First-principles data

Within DFT-PBEsol, YGaN₂ in P2/m (cell parameters taken from ScGaN₂) (remark: doubtful) is found to have an average ε∞ of 9.134 and a direction-averaged n(0) of 3.022.

Within r²SCAN+rVV10, Sn₂Sc₂S₅ in P3̄m1 is found to have a density of 3.963 g/cc, an average nearest-neighbor distance of 2.677 angstrom, a lattice constant a of 3.858 angstrom, a unit-cell parameter c of 15.85 angstrom and an avg. 1NN shell distance (S site) of 2.748 angstrom.

Within HISS, NbAu₄ in C2/m is found to have a cell volume per atom of 17.2 Å³/atom.

CaNi4S2O6 in P-3m1 was studied in DFT (r2SCAN), where its ΔHf equals -1.14 eV atom⁻¹.

Fr₂PI₅ in I4mm was studied in DFT-PBEsol, where its average ε∞ equals 4.581 and its direction-averaged n(0) equals 2.140.

Within rev-vdW-DF2, CuSn in P2/m is found to have a calculated E_gap of 0.00 eV.

Within vdW-DF-C09, Mg₂Cd₄ZnSe₇ in R3m (remark: doubtful: it includes the strain energy of another functional's geometry) is found to have a ΔHf of -0.76 eV atom⁻¹.

Within SevenNet-0 (machine-learned potential), LuY₂Cu in P4/mmm (remark: without LO-TO splitting) is found to have an ω_max(Γ) of 133 cm^-1.